At the r2SCAN+rVV10 level, the O_i⁰ defect in LiO6Pb2Sc (R3) (40-atom cell, from the pure elements) shows an energy of formation of 1.3 eV.
According to r2SCAN+SOC, a neutral Pd vacancy (4-fold site) in Ba2Pd3AgIn4 (C222) (30-atom cell, from the pure elements) (remark: doubtful: it includes the strain energy of another functional's geometry) has an energy of formation of 1.2 eV.
At the HSE06 level, CNb2Se2 (P-3m1) shows a mean density of states in a window of roughly ±0.4 eV centred on EF of 0.213 states/eV per atom.
According to HSE06+D3(BJ), the Ta_V defect (site 2 of 2) in ordered MoVS1.5Se2.5 (Pm) (1 in 4) has a mean density of states in a window of roughly ±0.4 eV centred on EF of 0.337 states/eV per atom.
At the PBEsol level, CaRhPtGa2 (P4/nmm) shows a Hill-averaged shear modulus GH of 28.93 GPa, a polycrystalline Young's modulus (Hill) of 80.19 GPa, an elastic stiffness c11 of 150.1 GPa, an elastic stiffness c12 of 87.38 GPa, an elastic stiffness c13 of 107.0 GPa and an elastic stiffness c33 of 159.2 GPa.
At the HSE06 level, a neutral C vacancy (next to 4 Si) in SiC (Amm2) (48-atom cell, C-rich) shows an energy of formation of 1.9 eV.
At the r2SCAN+rVV10 level, the Li_Ca defect in CaO5V2 (P21/m) (1 in 4) shows a calculated maximum gap around the Fermi energy of 2.080 eV and a calculated E_LUMO − E_HOMO of 0.000 eV.
According to PET-OMAD-S (machine-learned potential), Ge2PdPt5Si(010) (Amm2) (22.8 Å film) has a specific surface energy of 1.4 J/m².
According to HSE06, O6SrTeZr (P312) has a calculated maximum gap around the Fermi energy of 4.538 eV and a calculated E_LUMO − E_HOMO of 4.538 eV.
At the r2SCAN level, a (11-20) thin film of AgAs2AuCa2 (about 9 Å thick) shows a conduction band minimum below the vacuum level of 3.5 eV.
At the r2SCAN+D3(BJ) level, bandylite (BClCuH4O4) shows a largest local magnetic moment (spin contribution) of 0.750 μB.
According to mBEEF, the Cd_Nb defect in InNbO4 (indium niobate) (P2/c) (1 in 4) has a total magnetization of the cell of 3 μB and a largest local magnetic moment (spin contribution) of 0.704 μB.
At the r2SCAN level, the Sn_Al defect (next to 3 Al, 1 Hf and 12 Mn) in Al3HfMn8 (P3m1) (1 in 9) (remark: doubtful: the cells may be in different spin or electronic states, so their differences needn't come from the stated change) shows a mean density of states in a window of roughly ±0.4 eV centred on EF of 0.850 states/eV per atom, a spin polarisation near the Fermi level of -3.81 %, a total magnetization of the cell of 24.16 μB and a largest local magnetic moment (spin contribution) of 2.942 μB.
At the LDA level, the V_Cu⁰ defect in AgCu4Sn (F-43m) (24-atom cell, from the pure elements) (remark: doubtful: it includes the strain energy of another functional's geometry) shows an energy of formation of 1.1 eV.
According to PBEsol, ordered ScPd4ZnIn0.5Ga1.5 (Immm) has a formation enthalpy of -0.7 eV/atom.
At the PET-MAD-S 1.6 (machine-learned potential) level, NSSc2 (P63/mmc) shows a mean atomic volume of 14 A^3/atom.
According to optB88-vdW, AuCo2Te4 (I41/amd) has a mean density of states in a window of roughly ±0.4 eV centred on EF of 0.434 states/eV per atom.
According to SOGGA11, Zr substituting for Y (6-fold site) in MgY2O4 (Imma) (1 in 8) (remark: doubtful) has a total magnetization of the cell of 0.000 μB and a largest local magnetic moment (spin contribution) of 0.000 μB.
At the HSE06 level, AsMoNi(10-10) (P-62m) (10.3 Å film) shows an electron work function of 4.2 eV.
At the HISS+SOC level, CMoNTi (P-3m1) shows a mean density of states in a window of roughly ±0.4 eV centred on EF of 0.377 states/eV per atom.
According to r2SCAN, the (010) surface of MgPd6Ag5 (Cmmm) (18.0 Å film) has a mean nearest-neighbour (NN) spacing of 2.769 Å, a height difference between the highest and lowest nuclei in the film of 16.44 Å and a closest atom–atom distance of 2.687 Å.
According to r2SCAN, ordered Mg0.5Zn0.25Hg0.25Te (Pm) has a shear sound speed (polycrystalline) of 1.734 km s⁻¹ and a Debye temperature ΘD from the average sound velocity of 180.8 K.
According to HISS, SiTe (silicon monotelluride) (R-3m) has a mean density of states in a window of roughly ±0.2 eV centred on EF of 0.081 states/eV per atom.
According to r2SCAN+SOC, AlMg2Pd5(100) (Pbam) (13.5 Å film) has an electron work function of 4.1 eV.